DFT results

aluminium (Fm-3m, no. 225), Br–vacancy complex, vacancies in thermal equilibrium, HBr and H2 partial pressures of 1 bar each, neglecting compound formation by r2SCAN (remark: not checked against measurements) → log10 of the bromine solubility (atoms per host atom) at 100 °C -41.9, log10 of the bromine solubility (atoms per host atom) at 400 °C -25.1, log10 of the bromine solubility (atoms per host atom) at 800 °C -17.2
scandium trialuminide (Pm-3m, no. 221), interstitial bromine atom (Br_{i}), Br on the Al site with the host atom pushed off it, p(HBr) = p(H2) = 1 bar, assuming no compound formation by r2SCAN (remark: not checked against measurements) → log10 of the bromine solubility (atoms per host atom) at 100 °C -69.0, log10 of the bromine solubility (atoms per host atom) at 400 °C -40.2, log10 of the bromine solubility (atoms per host atom) at 800 °C -26.7